YTiSbO₆ (#163); HSE06 hybrid DFT; theoretical least direct gap 4.81 eV
BaErCuS3 (Cmcm); r2SCAN+rVV10 (remark: 4f moments left out); net moment 0.00 μB/atom
BaHgSe₂ (#26); r2SCAN+rVV10; shear modulus 17 GPa; Young's modulus 45 GPa
AuSiP (R3m); G0W0@r2SCAN (with r2SCAN's spin-orbit coupling added); theoretical least direct gap by G0W0 with spin-orbit coupling 1.55 eV; theoretical excess of the least direct gap over the band gap by G0W0 with spin-orbit coupling 0.15 eV
K2NaFeO3 (Cmme); r2SCAN meta-GGA; elongation of the equilibrium shape 1.3; flatness of the equilibrium shape 1.123; mean surface energy of the equilibrium shape 0.65 J/m²; formation energy of a 5 nm particle -1.579 eV per atom; sphericity of the equilibrium shape 0.90
YTi₄N₆ (#63), neutral vacancy on the N sublattice; r2SCAN meta-GGA; change of the net moment by a vacancy 0.00 μB
ScCoGe (#62), elements: metals; r2SCAN meta-GGA; energy of the cheapest swap of two unlike atoms 2.54 eV
2H delafossite YCuO₂; r2SCAN meta-GGA; net moment 0.00 μB/atom
HfTi₃N (3 1 -2) (#12); r2SCAN meta-GGA (remark: on (31−2), next to Hf and Ti); energy of H2O's fragments side by side in r2SCAN -4.55 eV
magnesium aluminium oxide spinel (#227); r2SCAN+U, scaled to measurement; energy of Mn²⁺'s emission from r2SCAN+U 2.43 eV
Mg2SnSe4 (Pnma); derived from HSE06, and from the study of doping limits (r2SCAN+rVV10, against HSE06's band edges); span between the two doping limits 1.45 eV
Ti3AlO (Cmcm), (130) surface; r2SCAN meta-GGA; work function 3.91 eV